Calculated properties

PbTiO3(100) (Pm-3m)/BaSnO3(110) (Pm-3m) interface, lattice match 2 | r2SCAN+rVV10 | separation work 2.02 J m-2 | minimum atom–atom distance between film and substrate 1.84 Å | potential step due to the interface dipole -0.593 eV
Ag2F(10-10) (P-3m1)/ThNi2(10-11) (P6/mmm) interface | r2SCAN+rVV10 | separation work 3.09 J m-2 | minimum atom–atom distance between film and substrate 2.19 Å | Φ(Ag2F) − Φ(ThNi2) 1.61 eV
P63/mmc Ta2GaC(0001) on Im-3m W(110) | r2SCAN+rVV10 | separation work 5.83 J m-2 | minimum atom–atom distance between film and substrate 2.64 Å | Φ(Ta2GaC) − Φ(W) 0.0658 eV
Ir(111) (Fm-3m)/PtTe2(0001) (P-3m1) interface | r2SCAN+rVV10 | separation work 2.02 J m-2 | minimum atom–atom distance between film and substrate 2.57 Å | Φ(Ir) − Φ(PtTe2) 1.15 eV
BeTe(110) (F-43m)/Si(110) (Fd-3m) interface, lattice match 3 | r2SCAN+rVV10 | separation work 1.31 J m-2 | minimum atom–atom distance between film and substrate 2.23 Å | potential step due to the interface dipole -0.566 eV
Nb3Si(100) (P4_2/n)/MoB2(10-11) (R-3m) interface | r2SCAN+rVV10 | separation work 4.59 J m-2 | minimum atom–atom distance between film and substrate 2.11 Å | Φ(Nb3Si) − Φ(MoB2) -1.53 eV
Ta(110) (Im-3m)/CsBr(110) (Pm-3m) interface | r2SCAN+rVV10 (remark: this method failed a lab check: work of separation) | separation work 0.493 J m-2
Na(110) (Im-3m)/Pt3Te4(0001) (R-3m) interface | r2SCAN+rVV10 | separation work 1.13 J m-2 | minimum atom–atom distance between film and substrate 3.00 Å | Φ(Na) − Φ(Pt3Te4) -1.83 eV
Si(110) (Fd-3m)/Na2PtO2(001) (Immm) interface | r2SCAN+rVV10 | separation work 0.565 J m-2 | minimum atom–atom distance between film and substrate 3.02 Å | potential step due to the interface dipole 2.17 eV
CoAl(100) (Pm-3m)/SrBi2Ta2O9(100) (Cmc2_1) interface | r2SCAN+rVV10 (remark: this method failed a lab check: work of separation) | separation work 3.13 J m-2
NbN(10-10) (P-6m2)/InSe(0001) (P-6m2) interface | r2SCAN+rVV10 (remark: this method failed a lab check: work of separation) | separation work 0.312 J m-2
SrN6(011) (Fddd)/CaZn2As2(10-11) (P-3m1) interface | r2SCAN+rVV10 | separation work 0.376 J m-2 | minimum atom–atom distance between film and substrate 2.24 Å | potential step due to the interface dipole -0.317 eV
LaRu2(111) (Fd-3m)/NbIr(110) (P4/mmm) interface | r2SCAN+rVV10 | separation work 3.49 J m-2 | minimum atom–atom distance between film and substrate 2.45 Å | Φ(LaRu2) − Φ(NbIr) -1.70 eV
TiN(001) on Ta2O5(100) (B-type pentoxide structure) | r2SCAN+rVV10 (remark: this method failed a lab check: a work of adhesion's change between two substrates) | ideal work of separation (W_sep) 1.04 J m-2 | work of adhesion W_ad (at most 2γ_metal) 1.04 J m-2 | Young contact angle θ_Y 115 °
MnPt(110) (P4/mmm)/RbLuSe2(0001) (R-3m) interface | r2SCAN+rVV10 (remark: this method failed a lab check: work of separation) | separation work 0.422 J m-2
film of Pt(111) on BaO-terminated BaZrO3(001) | r2SCAN+rVV10 (remark: this method failed a lab check: a work of adhesion's change between two substrates) | ideal work of separation (W_sep) 0.980 J m-2 | work of adhesion W_ad (at most 2γ_metal) 0.978 J m-2 | Young contact angle θ_Y 122 °
TiSb2(112) (I4/mcm)/Pt2Si(101) (I4/mmm) interface | r2SCAN+rVV10 | separation work 1.93 J m-2 | minimum atom–atom distance between film and substrate 2.58 Å | Φ(TiSb2) − Φ(Pt2Si) -0.521 eV
ZnS(110) (F-43m)/Na2O(110) (Fm-3m) interface, lattice match 2 | r2SCAN+rVV10 | separation work 0.859 J m-2 | minimum atom–atom distance between film and substrate 1.92 Å | potential step due to the interface dipole 2.39 eV
FeCo(110) (Pm-3m)/KLaTe2(11-20) (R-3m) interface | r2SCAN+rVV10 (remark: this method failed a lab check: work of separation) | separation work 1.48 J m-2
film of Nb(110) on YF3(010) | r2SCAN+rVV10 (remark: this method failed a lab check: a work of adhesion's change between two substrates) | ideal work of separation (W_sep) 0.700 J m-2 | work of adhesion W_ad (at most 2γ_metal) 0.698 J m-2 | Young contact angle θ_Y 136 °
HfSi(210) (Pnma)/Al(100) (Fm-3m) interface | r2SCAN+rVV10 | separation work 2.21 J m-2 | minimum atom–atom distance between film and substrate 2.42 Å | Φ(HfSi) − Φ(Al) -0.175 eV
Na(110) (Im-3m)/Hf3AlN(001) (Cmcm) interface, lattice match 3 | r2SCAN+rVV10 | separation work 1.06 J m-2 | minimum atom–atom distance between film and substrate 3.01 Å | Φ(Na) − Φ(Hf3AlN) -1.07 eV
PtSn(10-11) (P6_3/mmc)/CsH(100) (Fm-3m) interface | r2SCAN+rVV10 (remark: this method failed a lab check: work of separation) | separation work 1.34 J m-2
RbTbSe2(0001) (R-3m)/ZnSnAs2(110) (I-42d) interface | r2SCAN+rVV10 | separation work 0.301 J m-2 | minimum atom–atom distance between film and substrate 3.37 Å | potential step due to the interface dipole -3.22 eV